Calculated properties

Formula, Symmetry, System, Theory, Remark, Result, experiment
GeSb2STe3, -, "freestanding sheet, bilayer, one layer rotated by 180°, Te directly above Sb", LDA, "doubtful: the k-mesh, or the interpolation on it, may be too coarse", vacuum work function 4.5 eV, -
Ga2SeS, -, "sheet, two layers, turned 180°, S over a hollow", LDA, -, "calculated direct gap E_g,dir 1.769 eV", -
face-centered cubic copper, -, -, PBE, -, N(E) within ~0.4 eV of E_F 0.303 states/eV per atom; direction-averaged Drude plasma frequency 8.942 eV; direction-averaged resistivity scaling figure of merit (ρ_0λ) 6.761 10⁻¹⁶ Ω m², plasma energy 8.9 eV
InSe, -, "sheet, two layers, turned 180°, Se over In", PBE+D3(BJ), -, conduction band minimum below the vacuum level 4.5 eV, -
WO2 (tungsten(IV) oxide), -, "freestanding sheet, 180°-twisted bilayer, O-on-O stacking", PBE0@PBE, -, calculated VBM–CBM gap 2.7 eV, -
MgZnO2, P-4m2, 4 + 4 superlattice, PET-MAD-S 1.6 (machine-learned potential), -, volume per atom 12 Å³/atom, -
WNbSe4, P-6m2, -, GFN1-xTB (tight binding), -, N(E) within ~0.4 eV of E_F 0.548 states/eV per atom, -
Zn2SSe, P-4m2, -, LAK, doubtful: it includes the strain energy of another functional's geometry, ΔH_f -1.0 eV/atom, -